Simulation summary

Formula & Space group & System & Functional & Remark & Result \\
\hline
Y6Mg5Bi intermetallic & Immm, No. 71 & (011) surface, terminated by half a layer of Bi over Y & r2SCAN & - & surface energy 1.04 J/m2 \\
ordered In0.75Al0.25N & Cm, No. 8 & Si dopant on an Al site & HSE06 & - & transition level above valence band (+1/0) 1.40 eV; transition level below conduction band (+1/0) 0.01 eV \\
Ti2SnO6 (titanium tin oxide) & P-31m, No. 162 & Al dopant on a Ti site, in the growth that favours it most & r2SCAN with HSE06 band edges & further charges may be stable & formation energy with Fermi level at valence band top (charge 0) 1.51 eV; formation energy with Fermi level at valence band top (charge -1) 2.36 eV \\
LaV0.375Sc0.625O3 & Pnma, No. 62 & chemically disordered alloy & r2SCAN+U & - & mean nearest neighbour distances (V–O) 2.04 Å; mean nearest neighbour distances (Sc–O) 2.09 Å \\
cubic ReO3 & - & (110) surface, terminated by half a layer of O over ReO & r2SCAN & - & surface energy 0.87 J/m2 \\
corundum Al2O3 & - & interstitial Cl (Cl_i) diffusion, +1 charge state & r2SCAN & this method missed its lab check & migration barrier (in all three dimensions) 1.63 eV \\
rutile GeO2 & P42/mnm, No. 136 & O vacancy defect next to a N dopant on an O site & HSE06 & N_O–v_O(+4) may not be converged; shallow levels aren't counted & highest stable charge 4 e \\
YCoGa & Pnma & (101) surface, ending in Y over YGa & r2SCAN & - & moment within spheres of topmost atoms (Co) 1.49 μB \\
GdP5 (gadolinium phosphide) & P21/m, No. 11 & (010) surface, terminated by P over P, P and P, from the bulk band edges & HSE06 & - & ionization energy 5.48 eV \\
ZrO2 (zirconium oxide) & P42/nmc, No. 137 & interstitial Ti & r2SCAN with HSE06 band edges & further charges may be stable & emission width at 300 K (hole capture at charge +2) 0.62 eV \\
Ti3VN4 (titanium vanadium nitride) & Cmmm, No. 65 & (010) surface, terminated by Ti2N2 over TiVN2 & r2SCAN & - & work function 2.83 eV \\
Ba5CrN5 & C2/m & (001) surface, ending in Ba over N, from the bulk band edges & HSE06 & - & electron affinity 2.20 eV \\